Computed values

1. tetragonal TiNbCo6 (P4/mmm): SevenNet-0 (machine-learned potential) G_Hill 56.97 GPa, Hill-averaged Young's modulus 155.4 GPa, C11 233.5 GPa, C12 174.1 GPa, C13 168.2 GPa, C33 224.0 GPa
2. monoclinic In2GaAl3P6 (Cm), +2% uniaxial strain along [010]: GGA-PBEsol strain energy 2.883 meV per atom, axial stress under uniaxial loading (tensile positive) 2.117 GPa
3. rhombohedral ZnSnN2 (R3m), +1% biaxial strain in the (0001) plane: PET-OMAD-S (machine-learned potential) V/N 14 Å³ per atom
4. trigonal HfCrCN (P3m1): PET-OMat-S (machine-learned potential) C44 162.9 GPa, Poisson's ratio from the Hill-averaged bulk and shear moduli 0.241, speed of sound (longitudinal, polycrystalline) 7.150 km/s, S-wave velocity of the polycrystalline material 4.178 km/s, Debye temperature ΘD from the average sound velocity 637.1 K